Calculated properties

Compound  Symmetry  System  Functional  Remark  Result
anatase TiO2  I41/amd  nearest-neighbor Mg_Ti–H_i pair, charge 0, spin 1/2, about Cs symmetry, nucleus: Ti with 6 O at 1.84 to 2.06 Å, 2.06 Å from the atom with the most spin, the higher in isotropic coupling's size of 2 such  DD-PBE0 on HSE06 geometries  this charge is never the stable one  isotropic hyperfine parameter a for ⁴⁷Ti 3.07 MHz; dipolar hyperfine constant T for ⁴⁷Ti (A∥ = a_iso + 2T) -0.18 MHz; ⁴⁷Ti quadrupolar coupling constant 15.4 MHz; ∫(ρ↑ − ρ↓) dV over the atom's Voronoi cell -0.023 electrons
antiferrodistortive SrTiO3  -  point defect Au_Ti, charge -2, spin 1/2, about C1 symmetry, nucleus: Ti with 6 O at 1.84 to 2.09 Å, 3.92 Å from the atom with the most spin  r2SCAN on HSE06 geometries  hardly checked against measurements for such a metal; this charge is never the stable one; some of the distortion may be the host's own; in a test radical the isotropic part was over 25% off the all-electron value  isotropic hyperfine parameter a for ⁴⁷Ti -7.98 MHz; dipolar hyperfine constant T for ⁴⁷Ti (A∥ = a_iso + 2T) -1.55 MHz